First-principles data

formula, system, functional, remark, result
low-density amorphous InGaZnO4 (5.24 g/cm³), "O atom (bonded to 2 In, 1 Ga and 1 Zn; 2.84 Å from the defect) at an O vacancy holding two H (charge 0; as two H on metals; the missing O was bonded to 2 Ga and 1 Zn; nearest metals Ga at 1.9 Å, Zn at 2.1 Å, Ga at 2.2 Å, In at 3.4 Å and Ga at 3.7 Å)", LAK on r²SCAN geometries, such values missed their lab check; a learned potential made the glass, quadrupole coupling C_Q of ¹⁷O -1.82 MHz
amorphous In-Ga-Zn oxide (In:Ga:Zn = 1:3:2), "O atom (bonded to 1 Ga and 3 Zn; 3.00 Å from the defect) at an O vacancy holding one H (charge +1; as H on metal; the missing O was bonded to 1 In, 1 Ga and 2 Zn; nearest metals Ga at 1.7 Å, Zn at 2.1 Å, Zn at 2.3 Å, In at 2.8 Å and Ga at 3.5 Å)", LAK on r²SCAN geometries, such values missed their lab check; a learned potential made the glass, quadrupole coupling C_Q of ¹⁷O 2.73 MHz
amorphous phase of In-Ga-Zn-O with 2:1:1 cation stoichiometry, "O atom (bonded to 1 In and 2 Ga at 1.80 to 2.27 Å), sample 5, generated by quenching, no defect introduced", LAK on r²SCAN geometries, "such values missed their lab check; a learned potential made the glass; the sign means little, as η is near 1", quadrupole coupling C_Q of ¹⁷O 3.34 MHz
amorphous phase of In-Ga-Zn-O with 5:1:3 cation stoichiometry, "O atom (bonded to 2 In and 1 Zn at 1.94 to 2.10 Å), sample 3, generated by quenching, no defect introduced", r²SCAN, such values missed their lab check; a learned potential made the glass, quadrupole coupling C_Q of ¹⁷O 5.34 MHz; field-gradient asymmetry η 0.80
amorphous gallium zinc oxide with an atomic Ga:Zn ratio of 1:2, "O atom (bonded to 1 Ga and 2 Zn; 3.18 Å from the defect) at interstitial H (charge -1; as H on metal; nearest metals Zn at 1.6 Å, Zn at 1.6 Å, Zn at 2.6 Å, Zn at 2.8 Å and Zn at 3.5 Å)", r²SCAN, "such values missed their lab check; a learned potential made the glass; usually not the lowest form at this charge; includes a lasting rearrangement of the glass; the sign means little, as η is near 1", quadrupole coupling C_Q of ¹⁷O 5.23 MHz; field-gradient asymmetry η 0.98
amorphous In-Ga-Zn oxide (In:Ga:Zn = 4:2:3), "O atom (bonded to 1 In, 1 Ga and 1 Zn; 2.84 Å from the defect) at interstitial H (charge -1; as H on metal; nearest metals Ga at 1.6 Å, Zn at 2.0 Å, In at 2.7 Å, Zn at 3.0 Å and Zn at 3.3 Å)", LAK on r²SCAN geometries, such values missed their lab check; a learned potential made the glass; usually not the lowest form at this charge, quadrupole coupling C_Q of ¹⁷O 6.10 MHz
amorphous phase of In-Ga-Zn-O with 5:1:6 cation stoichiometry, "O atom (bonded to 3 In and 1 Zn; 3.24 Å from the defect) at an O vacancy (charge 0; the missing O was bonded to 2 In and 2 Zn; nearest metals Zn at 1.7 Å, In at 1.8 Å, In at 2.0 Å, Zn at 2.4 Å and Zn at 3.1 Å)", LAK on r²SCAN geometries, such values missed their lab check; a learned potential made the glass, quadrupole coupling C_Q of ¹⁷O -2.07 MHz
amorphous phase of In-Ga-Zn-O with 10:1:1 cation stoichiometry, "O atom (bonded to 4 In; 3.00 Å from the defect) at an O vacancy holding two H (charge 0; as two H on metals; the missing O was bonded to 3 In; nearest metals In at 1.7 Å, In at 2.3 Å, In at 2.3 Å, In at 3.1 Å and In at 3.6 Å)", LAK on r²SCAN geometries, "such values missed their lab check; a learned potential made the glass; the sign means little, as η is near 1", quadrupole coupling C_Q of ¹⁷O 1.28 MHz
amorphous phase of In-Ga-Zn-O with 3:1:2 cation stoichiometry, "O atom (bonded to 1 In, 1 Ga and 2 Zn; 2.78 Å from the defect) at an O vacancy (charge 0; the missing O was bonded to 1 In and 3 Zn; nearest metals In at 1.7 Å, Zn at 2.0 Å, Zn at 2.3 Å, Zn at 2.5 Å and Zn at 3.4 Å)", HSE06 on r²SCAN geometries, such values missed their lab check; a learned potential made the glass; it may ionize in a larger cell, quadrupole coupling C_Q of ¹⁷O 2.88 MHz
amorphous In-Ga oxide (In:Ga = 1:1), "O atom (bonded to 2 In and 1 Ga at 2.02 to 2.10 Å), defect-free, quenched sample 1", r²SCAN, such values missed their lab check; a learned potential made the glass, quadrupole coupling C_Q of ¹⁷O 3.80 MHz; field-gradient asymmetry η 0.84
amorphous phase of In-Ga-Zn-O with 2:1:3 cation stoichiometry, "O atom (neighbours Ga at 1.89 Å (which has 4 O), In at 2.14 Å (5 O), In at 2.24 Å (5 O), In at 2.32 Å (5 O); 2.71 Å from the defect) at interstitial H (charge -1; as H on metal; nearest metals Ga at 1.7 Å, Zn at 2.0 Å, Zn at 2.4 Å, Zn at 2.8 Å and Zn at 3.2 Å)", LAK on r²SCAN geometries, "such values missed their lab check; a learned potential made the glass; usually not the lowest form at this charge; the sign means little, as η is near 1", quadrupole coupling C_Q of ¹⁷O -1.74 MHz; field-gradient asymmetry η 0.93
amorphous gallium zinc oxide with an atomic Ga:Zn ratio of 1:1, "O atom (bonded to 2 Ga and 1 Zn; 2.99 Å from the defect) at an O vacancy holding one H (charge -1; as H on metal; the missing O was bonded to 1 Ga and 3 Zn; nearest metals Ga at 1.5 Å, Zn at 1.7 Å, Zn at 1.8 Å, Zn at 2.0 Å and Ga at 3.3 Å)", r²SCAN, "such values missed their lab check; a learned potential made the glass; metals trap two of the electrons, and in HSE06 such forms are almost never as stable as charge +1", quadrupole coupling C_Q of ¹⁷O 4.22 MHz; field-gradient asymmetry η 0.56